First-principles data

Ni<sub>Fe</sub> in rhombohedral FeRh<sub>4</sub>Si<sub>2</sub> (R-3m, No. 166) (1 of 4 replaced) was studied in PBEsol, where its DOS near E<sub>F</sub> (about ±0.4 eV) equals 0.587 states/eV per atom, its spin polarization P close to the Fermi level equals -28.95 %, its total spin moment per cell equals 12.96 Bohr magnetons and its largest local magnetic moment (spin contribution) equals 3.084 Bohr magnetons.
Within vdW-DF2, the (001) face of orthorhombic Ta<sub>5</sub>Ru<sub>6</sub>Cu (Immm, No. 71) (t<sub>film</sub> = 19.7 Å) is found to have a DOS near E<sub>F</sub> (about ±0.2 eV) of 0.605 states/eV per atom.
Within r2SCAN+rVV10, Sn<sub>Ga</sub> (site 2 of 6) in trigonal Ga<sub>6</sub>P<sub>5</sub>Sb (P3m1, No. 156) (1 of 24 replaced) (remark: doubtful) is found to have a total spin moment per cell of 0.000 Bohr magnetons and a largest local magnetic moment (spin contribution) of 0.000 Bohr magnetons.
Within PBEsol, EuIn2O4 (C2/m) is found to have a net spin moment of 0.93 μB/atom.
Within HSE06, the (110) surface of Fe5Pt2PdNi2 (Pmmm) (6.4 Å film) (remark: doubtful: the cells may be in different spin or electronic states, so their differences needn't come from the stated change) is found to have a net spin moment of 1.94 μB/atom.
Mo<sub>W</sub> in hexagonal HfWRuC (P-6m2, No. 187) (1 of 8 replaced) was studied in HSE06, where its substitutional energy equals 0.03 eV.
A (0001) surface slab of Mn<sub>2</sub>Ga<sub>2</sub>Si (slab thickness of about 10 Å, surface indexed in the ordered cell) was studied in HSE06, where its DOS near E<sub>F</sub> (about ±0.2 eV) equals 0.482 states/eV per atom, its spin polarization P close to the Fermi level equals 6.41 % and its largest local magnetic moment (spin contribution) equals 3.600 Bohr magnetons.
A neutral N vacancy in Sr2RuGaN (P4/mmm) (30-atom cell, from the pure elements) was studied in r2SCAN+SOC, where its E<sub>f</sub> equals 3.65 eV.
The (010) face of triclinic TaNb<sub>3</sub>Mo (P-1, No. 2) (t<sub>film</sub> = 10.3 Å) was studied in PBEsol, where its specific surface energy equals 2.70 J m-2.
Within r2SCAN+rVV10, a sheet of W2SnS4Se2 is found to have a theoretical band gap of 0.56 eV.
Within r2SCAN, monoclinic GaAl<sub>5</sub>N<sub>5</sub>P (Cm, No. 8) is found to have a theoretical maximum gap around the Fermi energy of 1.066 eV and a theoretical HOMO-LUMO gap of 1.066 eV.
hexagonal BaY<sub>3</sub>Ru (P6<sub>3</sub>/mmc, No. 194) was studied in PBEsol, where its DOS near E<sub>F</sub> (about ±0.4 eV) equals 0.948 states/eV per atom.
L21 Ag₂DyIn was studied in PBEsol, where its theoretical band gap equals 0.00 eV.
Within HSE06, the (110) face of tetragonal TaW<sub>4</sub>Ir<sub>5</sub> (P4/mmm, No. 123) (t<sub>film</sub> = 7.8 Å) is found to have a DOS near E<sub>F</sub> (about ±0.2 eV) of 0.654 states/eV per atom.
The (11-20) face of rhombohedral Bi<sub>2</sub>Sb<sub>2</sub>Te<sub>3</sub> (R-3m, No. 166) (t<sub>film</sub> = 6.6 Å) was studied in r2SCAN, where its work function φ equals 4.55 eV.
orthorhombic RhPd<sub>2</sub>Pt<sub>6</sub> (Immm, No. 71) was studied in PET-OMat-S (machine-learned potential), where its bulk modulus equals 221 GPa.
Within LDA, the (10-10) surface of Cs2PbF6 (P-3m1) (11.1 Å film) is found to have a theoretical lowest direct bandgap of 3.833 eV.
Ta3NbSe8 (R3m) was studied in rev-vdW-DF2 (remark: doubtful: the cells may differ in a second way, such as a distortion that only some of them made, so their differences needn't come from the stated change), where its DOS near E<sub>F</sub> (about ±0.4 eV) equals 0.667 states/eV per atom and its TaSe<sub>2</sub>–NbSe<sub>2</sub> mixing energy (R3m endmembers as reference) equals -1.573 meV/atom.
monoclinic NbFe<sub>2</sub>Te<sub>3</sub> (P2<sub>1</sub>/m, No. 11) was studied in rVV10, where its a-axis lattice constant equals 7.889 Å, its length of lattice vector b equals 3.670 Å, its cell parameter along the c axis equals 10.46 Å, its density equals 6.766 g cm⁻³, its mean nearest-neighbour (NN) spacing equals 2.628 Å and its conventional unit cell angle β equals 107.8 degrees.
MgTiAu4 (Cmmm) was studied in MACE-MPA-0 (machine-learned potential), where its lowest zone-centre optic mode frequency (negative when imaginary) equals 36.09 cm^-1.
A neutral In vacancy (site 1 of 2) in MgIn2HfO6 (R3) (40-atom cell, from the pure elements) was studied in PBEsol, where its E<sub>f</sub> equals 8.11 eV.
Within r2SCAN, monoclinic Ba<sub>2</sub>SrAg<sub>3</sub>O<sub>6</sub> (C2/m, No. 12) is found to have a formation energy per atom of -1.63 eV per atom.
Cd<sub>Cr</sub> in monoclinic MnCrF<sub>5</sub> (C2/c, No. 15) (doped with 25% cadmium) was studied in HSE06, where its theoretical maximum gap around the Fermi energy equals 2.647 eV, its theoretical HOMO-LUMO gap equals 0.254 eV, its total spin moment per cell equals 28 Bohr magnetons and its largest local magnetic moment (spin contribution) equals 4.420 Bohr magnetons.
Within HSE06, tetragonal NaLiMnBr<sub>4</sub> (I-4, No. 82) is found to have a net spin moment of 0.71 μB/atom.